r2SCAN+rVV10 run on beta-HfNI finished: mean Bader charge (Hf) = 2.34 e, mean Bader charge (N) = -1.75 e, mean Bader charge (I) = -0.58 e
r2SCAN meta-GGA run on alpha-Zn3P2 [#137] finished: mean Bader charge (Zn) = 0.69 e, mean Bader charge (P) = -1.03 e
r2SCAN meta-GGA run on YSiF7 [P21/c] finished: mean Bader charge (Y) = 2.47 e, mean Bader charge (Si) = 3.43 e, mean Bader charge (F) = -0.84 e
r2SCAN meta-GGA run on Li1 Pd1 Zr1 [#129] finished: mean Bader charge (Li) = 0.85 e, mean Bader charge (Zr) = 0.95 e, mean Bader charge (Pd) = -1.71 e
r2SCAN meta-GGA run on Li3 Mg2 O6 Re1 [#12] finished: mean Bader charge (Li) = 0.91 e, mean Bader charge (Mg) = 1.75 e, mean Bader charge (Re) = 2.47 e, mean Bader charge (O) = -1.45 e
r2SCAN meta-GGA run on Ca2Cu3Si2 [C2/m] finished: mean Bader charge (Ca) = 1.33 e, mean Bader charge (Cu) = -0.47 e, mean Bader charge (Si) = -0.61 e
r2SCAN meta-GGA run on Ga1 Nb1 V2 [#123] finished: mean Bader charge (Nb) = 0.03 e, mean Bader charge (V) = 0.46 e, mean Bader charge (Ga) = -0.95 e
r2SCAN+rVV10 run on Mo1 Se2 Te2 W1 [#156] finished: mean Bader charge (W) = 0.95 e, mean Bader charge (Mo) = 0.87 e, mean Bader charge (Te) = -0.32 e, mean Bader charge (Se) = -0.58 e